r2SCAN predicts that Ga3Al5As8 in P3m1, #156 has a volume of 22.8 A^3/atom.

SevenNet-0 (machine-learned potential) gives Al2AsSb in R3m, #160 (+0.8% biaxial strain in the (10-10) plane) an energy relative to the unstrained structure of 0.933 meV atom⁻¹ and a mean in-plane stress (negative in compression) of 0.702 GPa.